{"formula": "baddeleyite-type HfO2", "case": "Br_O, on the 4e site with 3 Hf + 1 O neighbours at a mean 2.19 Å", "xc": "HSE06", "distance from the Br atom to its nearest neighbour, Hf (charge +1) [Å]": 2.48, "displacement of the Br atom from the lattice site (charge +1) [Å]": 0.78, "distance from the Br atom to its nearest neighbour, Hf (charge 0) [Å]": 2.49, "displacement of the Br atom from the lattice site (charge 0) [Å]": 0.78}
{"formula": "ordered Hf0.5Zr0.5O2", "sg": "P-1, #2", "case": "Br_O, an ordered alloy, on the 2i site with 1 Hf + 2 Zr + 1 O neighbours at a mean 2.20 Å", "xc": "DD-RSH-CAM", "distance from the Br atom to its nearest neighbour, Hf (charge +1) [Å]": 2.50, "displacement of the Br atom from the lattice site (charge +1) [Å]": 0.84, "distance from the Br atom to its nearest neighbour, Zr (charge 0) [Å]": 2.49, "displacement of the Br atom from the lattice site (charge 0) [Å]": 0.87, "distance from the Br atom to its nearest neighbour, Hf (charge -1) [Å]": 2.47, "displacement of the Br atom from the lattice site (charge -1) [Å]": 1.16}